Simulation summary

According to PET-OMat-S (machine-learned potential), ordered HfSi₁.₂₅Ge₀.₇₅ (No. 8) has a shear modulus (Hill average) of 72.94 GPa, a Young's modulus (Hill average) of 181.2 GPa, a Poisson's ratio (Hill average) of 0.242, a longitudinal speed of sound in a polycrystal of 4.964 km/s, a transverse speed of sound in a polycrystal of 2.895 km/s and an elastic Debye temperature of 371.4 K.
At the rev-vdW-DF2 level, GaYO₃ (No. 99) shows a lowest optical phonon at the zone centre (negative if imaginary) of 104.0 cm⁻¹.
According to HSE06+D3, ordered GaTe₀.₅Se₀.₅ (No. 156) (P3m1 ordered phase, 33% dissimilar pairs) has a density of 5.140 g/cm³, a mean distance to the nearest neighbour of 2.506 Å, a lattice constant a of 3.924 Å and a lattice constant c of 33.53 Å.
According to DFT (LDA), Cu₄RhNb (No. 216) has a computed band gap of 0.00 eV.